Computed values

Formula  Symmetry  Method  Result
NaIn3P2S2  P-4m2, no. 115  HSE06  minimum optical phonon frequency ω_min at the Γ point (imaginary modes negative) 50.90 1/cm
KLi2SbSe2S2  Fmm2, no. 42  PET-OMat-S (machine-learned potential)  compression modulus 21 GPa